formula	case	theory	remark	mean energy of reaction per molecule [eV]	reaction energy of putting back the most weakly held molecule [eV]
a-SiO2 (4.1 OH/nm²)	full inhibitor layer of trimethoxy(phenyl)silane (bound by SiPh(OMe)3 + H* → SiC8H11O2* + CH4O), in-plane cell area 1.45 nm², areal density of 2.1 molecules/nm²	optB88-vdW//r²SCAN+rVV10	r2SCAN+rVV10 missed its lab check on layers' densities and losses; one patch of a glass that a learned potential made; the slab has a lower form; this layer may not form	-0.99	-1.24
pristine Mo(110)	full inhibitor layer of methoxytrimethylsilane (bound by SiMe3(OMe) → SiC4H11O* + ½ H2), in-plane cell area 1.54 nm², areal density of 2.6 molecules/nm²	rev-vdW-DF2//r²SCAN+rVV10	r2SCAN+rVV10 missed its lab check on layers' densities and losses	-1.05	-0.96